DFT results

The reaction O-H* + AlMe2(OiPr) → O-AlMe(OiPr)* + CH4 (first ligand exchange) on amorphous SiO2 with 4.1 OH groups per square nanometer (A = 1.45 nm² per surface cell) was studied in r²SCAN+rVV10 (remark: one patch of a glass that a learned potential made; the reference surface relaxed to a lower form), where its H-C distance at the transition state (a bond that the reaction forms) equals 1.56 Å, its Al-O distance at the transition state (a bond that the reaction forms) equals 1.82 Å, its O-H distance at the transition state (a bond that the reaction breaks) equals 1.09 Å, its Al-C distance at the transition state (a bond that the reaction breaks) equals 2.06 Å and its lower bound on the transition state's imaginary frequency equals 462 cm-1.